Simulation summary

Within r²SCAN+rVV10, Cs2PbCl6(111) on Si(111) is found to have a shortest distance across of 2.15 Å.